Formula; Space group; Method; Result
Ta2Sb; P4/nmm; r²SCAN+rVV10; "weighted surface energy of the Wulff shape 0.70 J/m²; fractional area of the dominant set of symmetry-equivalent faces on the Wulff polyhedron 70 %; Wulff shape flatness 4.81; elongation of the equilibrium morphology 1; sphericity of the Wulff shape 0.64; nanoparticle formation energy (size 5 nm) 0.050 eV per atom"
In4Te3; Pnnm; r²SCAN+rVV10; "weighted surface energy of the Wulff shape 0.44 J/m²; fractional area of the dominant set of symmetry-equivalent faces on the Wulff polyhedron 23 %; Wulff shape flatness 1.04; elongation of the equilibrium morphology 1.31; sphericity of the Wulff shape 0.94; nanoparticle formation energy (size 5 nm) -0.265 eV per atom"
Si4N5; R-3; r2SCAN; "weighted surface energy of the Wulff shape 1.67 J/m²; fractional area of the dominant set of symmetry-equivalent faces on the Wulff polyhedron 73 %; Wulff shape flatness 1; elongation of the equilibrium morphology 1.92; sphericity of the Wulff shape 0.87; nanoparticle formation energy (size 5 nm) -0.976 eV per atom"
Zr3TaC4; Pm-3m; LDA; "weighted surface energy of the Wulff shape 1.88 J/m²; fractional area of the dominant set of symmetry-equivalent faces on the Wulff polyhedron 100 %; Wulff shape flatness 1; elongation of the equilibrium morphology 1; sphericity of the Wulff shape 0.81; nanoparticle formation energy (size 5 nm) -0.670 eV per atom"
CeZr2C2N; P4/nmm; r2SCAN; "weighted surface energy of the Wulff shape 0.87 J/m²; fractional area of the dominant set of symmetry-equivalent faces on the Wulff polyhedron 51 %; Wulff shape flatness 2.17; elongation of the equilibrium morphology 1; sphericity of the Wulff shape 0.76; nanoparticle formation energy (size 5 nm) -1.057 eV per atom"
K3Mo4O12; R-3; r²SCAN+U; "weighted surface energy of the Wulff shape 0.31 J/m²; fractional area of the dominant set of symmetry-equivalent faces on the Wulff polyhedron 74 %; Wulff shape flatness 1; elongation of the equilibrium morphology 2.97; sphericity of the Wulff shape 0.81; nanoparticle formation energy (size 5 nm) -2.057 eV per atom"
Hf12Be4PbSi8Te4; C2/m; r²SCAN+rVV10; "weighted surface energy of the Wulff shape 0.55 J/m²; fractional area of the dominant set of symmetry-equivalent faces on the Wulff polyhedron 76 %; Wulff shape flatness 6.02; elongation of the equilibrium morphology 1.05; sphericity of the Wulff shape 0.55; nanoparticle formation energy (size 5 nm) -0.608 eV per atom"
RbKPdTeO5; Pmmn; r2SCAN; "weighted surface energy of the Wulff shape 0.55 J/m²; fractional area of the dominant set of symmetry-equivalent faces on the Wulff polyhedron 43 %; Wulff shape flatness 1.48; elongation of the equilibrium morphology 2.22; nanoparticle formation energy (size 5 nm) -1.248 eV per atom"